crystal; space group; system; functional; remark; result
Ir2In5; -; slab model of the (001) surface, about 11 Å thick, with Ga for the outermost In; PBEsol; -; DOS near EF (about ±0.2 eV) 0.409 states/eV per atom
orthorhombic ZrPt6Zn5(010) surface; Cmmm; 6.0 Å film; HISS; -; theoretical band-gap energy 0.00 eV
tetragonal K5AuI4(001) surface; I4/mmm; 17.3 Å film; r2SCAN; -; theoretical band-gap energy 3.36 eV
monoclinic Pd2Ni; C2/m; -; HSE06; -; theoretical band-gap energy 0.00 eV
In5GaTe4Se2; P3m1; neutral Te vacancy (site 4 of 4), 36-atom cell, from the pure elements; r²SCAN+SOC; doubtful: it includes the strain energy of another functional's geometry; energy of formation 1.30 eV
hexagonal Ba3Sr3Ca(0001) surface; P6_3/m; 10.3 Å film; r2SCAN; -; surface energy σ 0.36 J/m^2
monoclinic MgScZn3; P2_1/m; neutral scandium vacancy defect, 40-atom cell, from the pure elements; PBEsol; -; energy of formation 2.57 eV
tetragonal Ca6ZnGa(100) surface; I4/mmm; 5.2 Å film; LDA; -; WF 2.87 eV
tetragonal TiCu2Al; P4mm; hafnium on the titanium site (site 2 of 3), 1 in 12; TM; -; DOS near EF (about ±0.4 eV) 0.456 states/eV per atom
orthorhombic CsHO(100) surface; Pnma; 6.6 Å film; r²SCAN+rVV10; -; ionization energy 3.78 eV
trigonal ordered Mg0.25Cd0.75S0.25Te0.75(11-20) surface; P3m1; 11.1 Å film; optB86b-vdW; -; conduction band minimum below the vacuum level 3.96 eV
cubic Cs2RbScF6(110) surface; Fm-3m; 13.2 Å film; HSE06; -; ionization energy 8.49 eV
tetragonal CaPd2In7(100) surface; I4/mmm; 6.9 Å film; r²SCAN+SOC; -; DOS near EF (about ±0.2 eV) 0.569 states/eV per atom
trigonal ordered LiBa0.5Sr0.5Sb(11-20) surface; P-3m1; 7.2 Å film; TASK; -; conduction band minimum below the vacuum level 1.32 eV
Pd4Ag3; I4/mmm; (001) surface, 14.0 Å film; PBEsol+DMFT; -; theoretical band-gap energy 0.00 eV
orthorhombic Rb2CuAgHfTe4; C222; -; PET-OMat-S (machine-learned potential); -; "S-wave velocity of the polycrystalline material 1.339 km/s; Debye temperature (elastic) 136.2 K"